First-principles data

Calculations on B2H6 adsorbed on amorphous InGaZnO4 with 6.9 OH per nm² (coverage 0.86 per nm², intact) with HSE06-D3//r2SCAN+rVV10 (remark: not checked against measurements; one small patch, and a learned potential made the glass; the surface is metastable, as it has a lower form; at best metastable, as a reacted form is lower in r2SCAN+rVV10) yield an adsorption energy (negative if bound) of -0.46 eV.